First-principles data

With DFT-PBEsol, we obtain for the (100) facet of FeB-type TiSi (9.7 Å film) a density of states N(E) averaged over approximately EF ± 0.2 eV of 0.566 states/eV per atom.
With DFT-PBE, we obtain for orthorhombic Co₂C (space group Pnnm) a density of states N(E) averaged over approximately EF ± 0.2 eV of 0.832 states/eV per atom.